Computed values

* Ti5O9 (P-1), As substituting for O (site 8 of 9), 1 in 18: r²SCAN lattice constant a 5.702 Å, lattice constant b 7.035 Å, lattice constant c 8.622 Å, mean distance from the doped site to its 3 nearest neighbours 2.453 Å, change in volume per atom 3.865 %
* tetragonal Be-W compound Be12W (I4/mmm), neutral Be vacancy defect (Vac(Be)) (12-fold site), simulation box of 52 atoms: r²SCAN mean outward shift of the defect site's first shell of neighbours -0.014 Å, largest shift of a host atom 0.119 Å
* Cd2Zn3Te5 (Cm), Cu substituting for Cd (site 2 of 2), 1 in 6: HSE06 (remark: doubtful: it includes the strain energy of another functional's geometry) substitution energy 1.52 eV
* monoclinic Ga4 Hg1 Sb4 Se1 (Cm), S-for-Sb substitution (S(Sb)) (site 4 of 4), 1 out of 12: r²SCAN (remark: doubtful) substitution energy 0.25 eV
* BaPtBi (P63/mmc), (11-20) surface, 9.4 Å film: v2-sregTM density of states within about 0.4 eV of the Fermi level 0.777 states/eV per atom
* CaZnPH (P63mc), (11-20) surface, 7.9 Å film: r²SCAN electron affinity 2.53 eV
* trigonal Ge3 Si4 Sn5 (P3m1), neutral Sn vacancy defect (Vac(Sn)) (site 5 of 5), simulation box of 36 atoms: r²SCAN largest shift of a host atom 2.567 Å
* Mg4Rh7As6 (Im-3m): PBEsol+DMFT largest lasting moment of a d shell in the paramagnet 0.072 μB, largest instantaneous moment of a d shell 1.168 μB